Simulation summary

compound; symmetry; theory; result
monoclinic PtY4SeS2; P2/m, monoclinic; r²SCAN; "interband ε2 (3 eV) 4.8; interband ε2 (5 eV) 6.1"
monoclinic calcium gallium germanide CaGaGe3; P2_1/m, monoclinic; r²SCAN; "interband ε2 (0.5 eV) 4.6; interband ε2 (0.75 eV) 5.5; interband ε2 (1 eV) 9.5; interband ε2 (1.25 eV) 12; interband ε2 (1.5 eV) 15; interband ε2 (2 eV) 19"
orthorhombic indium telluride In5Te3; Cmcm, orthorhombic; r²SCAN+rVV10; "interband ε2 (3 eV) 20; interband ε2 (5 eV) 5.5"
hexagonal La-Y-Pt-In compound LaYPt4In2; P-6m2, hexagonal; r²SCAN; "interband ε2 (3 eV) 9.9; interband ε2 (5 eV) 9.0"
tetragonal Ti-Ta-Fe compound Ti5TaFe4; P4/mmm, tetragonal; r²SCAN; "interband ε2 (0.5 eV) 38; interband ε2 (0.75 eV) 30; interband ε2 (1 eV) 35; interband ε2 (1.25 eV) 30; interband ε2 (1.5 eV) 29; interband ε2 (2 eV) 33"
Hf3Au5; P4/mmm; r²SCAN; "interband ε2 (0.5 eV) 31; interband ε2 (0.75 eV) 30; interband ε2 (1 eV) 32; interband ε2 (1.25 eV) 28; interband ε2 (1.5 eV) 23; interband ε2 (2 eV) 17"
trigonal Y-Cu-Al compound Y2Cu6Al; P-3m1, trigonal; r²SCAN; "interband ε2 (0.5 eV) 104; interband ε2 (0.75 eV) 66; interband ε2 (1 eV) 48; interband ε2 (1.25 eV) 43; interband ε2 (1.5 eV) 28; interband ε2 (2 eV) 12"
tetragonal ScGeO; P4/nmm, tetragonal; r²SCAN; "interband ε2 (3 eV) 5.1; interband ε2 (5 eV) 4.7"